1. hydroxylated ZnO(10-10) surface of wurtzite with 3.0 terminal OH, 3.0 bridging OH and 3.0 H2O molecules per nm², surface O atom (bonded to H and Zn, and to Hf of the adsorbate; donating an H bond to O; level with the adsorbate-free surface's top heavy atom) beside reacted Hf(NMe2)4 (turned into C8H25HfN4 (with H from the slab, on O)), coverage 0.75 per nm²: r2SCAN+rVV10 (remark: other products may be lower) O-H bond distance 1.02 Å, O-Zn bond distance 1.99 Å, interatomic distance of the O-Hf bond (substrate to adsorbate) 2.03 Å, H···O distance as donor D in D–H···O 1.59 Å
2. hydroxylated hexagonal La2O3(0001) (10.0 OH/nm²), surface O atom (bonded to H and 2 La; accepting an H bond from O, donating an H bond to O; 0.4 Å below the adsorbate-free surface's top heavy atom) beside the adsorbed product of the step OH* + H2O2 → OOH* + H2O, coverage 0.83 per nm²: r2SCAN+rVV10 (remark: one of several forms of this termination; the surface is metastable, as it has a lower form; the product may have lower forms) O-H bond distance 0.97 Å, shortest O-La bond distance 2.50 Å, d_max(O–La) 2.65 Å, H···O distance as donor D in D–H···O 2.17 Å, length of the hydrogen bond accepted from oxygen, measured between H and the acceptor 1.60 Å
3. hydroxylated m-HfO2(-111) slab with 2.3 singly coordinated and 2.3 bridge-bonded OH groups per nm² of surface, surface O atom (bonded to H, and to C of the adsorbate; 2.2 Å above the adsorbate-free surface's top heavy atom) beside reacted COS (turned into CHO2S (with OH from the slab, on Hf)), coverage 0.76 per nm²: r2SCAN+rVV10 (remark: other products may be lower) O-H bond distance 0.97 Å, interatomic distance of the O-C bond (substrate to adsorbate) 1.33 Å
4. hydroxylated MgO(111), with 13.1 bridging OH per nm², surface O atom (bonded to H and Mg, and to Si of the adsorbate; donating an H bond to O; 0.7 Å above the adsorbate-free surface's top heavy atom) beside intact adsorbed SiH2Cl2, coverage 1.09 per nm²: r2SCAN+rVV10 (remark: at best metastable, as a reacted form is lower; a bond of the surface opens) O-H bond distance 1.00 Å, O-Mg bond distance 2.43 Å, interatomic distance of the O-Si bond (substrate to adsorbate) 1.70 Å, H···O distance as donor D in D–H···O 1.76 Å
5. chlorinated rutile TiO2(110), with 2.6 terminal Cl and 2.6 bridging Cl per nm², O atom (bonded to H and C, and to Ti of the surface; donating an H bond to Cl) of intact adsorbed MeOH, coverage 0.87 per nm²: r2SCAN+rVV10 O-H bond distance 0.98 Å, O-C bond distance 1.44 Å, O(adsorbate)-Ti(surface) bond distance 2.07 Å, H···Cl distance as donor D in D–H···Cl 2.07 Å, height above the topmost non-hydrogen atom of the adsorbate-free surface -0.5 Å
6. Si0.5Ge0.5(100) with every Si–Ge dimer saturated by OH (on Si) and H (on Ge), adjacent dimers in a row oppositely oriented, surface O atom (bonded to H and Si, and to Hf of the adsorbate; donating an H bond to O; 0.2 Å above the adsorbate-free surface's top heavy atom) beside intact adsorbed Hf(NMe2)4, coverage 0.82 per nm²: r2SCAN+rVV10 (remark: one random arrangement of the alloy; at best metastable, as a reacted form is lower) O-H bond distance 0.97 Å, O-Si bond distance 1.86 Å, interatomic distance of the O-Hf bond (substrate to adsorbate) 2.19 Å, H···O distance as donor D in D–H···O 2.17 Å
7. (010) β-Ga2O3 hydroxylated to 5.8 bridging and 5.8 terminal OH/nm², O atom (in HOZn; bonded to H and Zn, and to Ga of the surface; accepting an H bond from O) of the adsorbed product of the step O-ZnEt* + H2O → O-Zn(OH)* + C2H6 (earlier: ZnEt2 binds at O-H and loses Et as C2H6), coverage 0.73 per nm²: r2SCAN+rVV10 (remark: the product may have lower forms) O-H bond distance 0.96 Å, O-Zn bond distance 1.94 Å, O(adsorbate)-Ga(surface) bond distance 2.05 Å, length of the hydrogen bond accepted from oxygen, measured between H and the acceptor 2.17 Å, height above the topmost non-hydrogen atom of the adsorbate-free surface -0.2 Å
8. Ge(100)(2×1) with 0.5 ML OH and 0.5 ML H paired on each dimer, with OH confined to one side of the row, surface O atom (bonded to H, and to Si of the adsorbate; accepting an H bond from O; 0.4 Å above the adsorbate-free surface's top heavy atom) beside reacted Si2H6 (split into H3OSi (with OH from the slab, on Ge) and H4Si (with no bond to the surface)), coverage 0.78 per nm²: r2SCAN+rVV10 (remark: other products may be lower) O-H bond distance 0.96 Å, interatomic distance of the O-Si bond (substrate to adsorbate) 1.67 Å, length of the hydrogen bond accepted from oxygen, measured between H and the acceptor 1.94 Å